First-principles data

LDA gives the (0001) surface of Y2O3 (R-3c) (5.0 Å film) a computed smallest direct gap of 2.593 eV. Experiment gives bulk Y2O3 (cubic, Ia-3) a band gap of 5.6 eV.

MACE-MPA-0+D3(BJ) (machine-learned potential) gives Ag3C2NaO6 (#164) (remark: doubtful: the cell and its end members may not have kept one structure) an enthalpy of mixing ΔH_mix from the P63/mmc end members Na2CO3 and Ag2CO3 of -11.14 meV atom⁻¹.

r²SCAN gives the point defect V_Mo^0 (next to 6 Te) in MoSeTe (#187) (24-atom host supercell) a computed occupied-unoccupied gap of 0.000 eV.

GGA-PBE predicts that the (100) surface of VW (#65) (10.8 Å thick) has an average DOS within approximately ±0.2 eV of the Fermi level of 1.427 states/eV per atom.